Calculated properties

| Formula | Symmetry | Functional | Result |
|---|---|---|---|
| C$_{24}$H$_{22}$Br$_6$N$_4$O$_2$Pt | P$\bar{1}$, No. 2 | r2SCAN+rVV10 | energy separation between the two highest valence bands 0.00 eV |
| Zr$_3$Rh$_4$Al$_8$ | Fm$\bar{3}$m, No. 225 | DFT (r2SCAN) | shear modulus μ 97.3 GPa; Young's modulus E 243 GPa; Poisson's ratio ν 0.25; density ρ 6.32 g/cm3; hydrostatic bulk modulus 160 GPa; universal anisotropy index A^U 0.11 |